silanol-terminated SiO2 (α-cristobalite, (101) face) with 4.9 single ≡Si–OH sites per nm², surface O atom (bonded to H and Si, and to Al of the adsorbate; 0.1 Å below the adsorbate-free surface's top heavy atom) beside the adsorbed product of the step O-AlMe(OiPr)* + H → O-Al(OiPr)(CH2)* + H2 (earlier: AlMe2(OiPr) monomer binds at O-H and loses Me as CH4), coverage 0.61 per nm² / r²SCAN ΔSCF on r²SCAN+rVV10 geometries (remark: its lab check passed, but had no case like this; the product may have lower forms) / core-level O 1s binding energy (from the vacuum level of the adsorbate-free surface, calibrated to one measured line): 540.00 eV / core-level O 1s binding-energy shift (relative to the substrate's own line): 2.03 eV / initial-state part of the O 1s shift (relative to the substrate's own line): 1.74 eV / final-state (screening) part of the O 1s shift (relative to the substrate's own line): 0.29 eV